RuCo2TiSi8 (space group P4/mmm) was studied in DFT (PBEsol), where its ρ equals 4.899 g/cm3, its avg. NN distance rNN equals 2.337 angstrom, its lattice parameter a equals 5.012 angstrom, its c equals 6.633 angstrom and its average distance from the Ti site to its 8 nearest neighbors equals 2.578 angstrom.
Within GFN1-xTB (tight binding), W7Mo (space group P-4m2) (ε_[110] = -1%, uniaxial) is found to have a strain energy of 0.820 meV/atom and a uniaxial stress (tension positive) of -1.386 GPa.
Within r2SCAN meta-GGA, ZrTiV2Co4Si4 (space group Pm) (+2% biaxial strain parallel to (001)) is found to have an electronic DOS in a window of about ±0.4 eV centered on the Fermi energy of 0.726 states/eV per atom, a strain energy of 10.92 meV/atom and a mean biaxial stress (tension positive) of 6.630 GPa.
CoCu (space group P3m1) ((0001)-plane biaxial strain: +1%, cell clamped out of plane) was studied in AM05, where its net spin moment equals 0.81 Bohr magnetons per atom.
Within r2SCAN meta-GGA, Ta5NbSb2 (space group P-4m2) ((001)-plane biaxial strain: +2%, cell clamped out of plane) is found to have an electronic DOS in a window of about ±0.2 eV centered on the Fermi energy of 0.366 states/eV per atom, a strain energy of 20.90 meV/atom and a mean biaxial stress (tension positive) of 8.761 GPa.
Within PET-OMat-S (machine-learned potential), Ag7Cd (space group Cmmm) (+2% biaxial strain parallel to (010)) is found to have a cell volume per atom of 18.3 Å³ per atom.
Within DFT (PBE), ZrSi4C5 (space group P3m1) is found to have a directionally averaged hole effective mass (harmonic mean) of 0.399 m_0.
Within DFT (PBEsol), CrTiCN (space group R3m) (-3% biaxial strain parallel to (0001)) is found to have an electronic DOS in a window of about ±0.2 eV centered on the Fermi energy of 0.702 states/eV per atom, a Fermi velocity averaged over the Fermi surface of 2.203 10⁵ m/s, a degree of spin polarisation around EF of 40.75 %, a strain energy of 22.75 meV/atom and a mean biaxial stress (tension positive) of -15.38 GPa.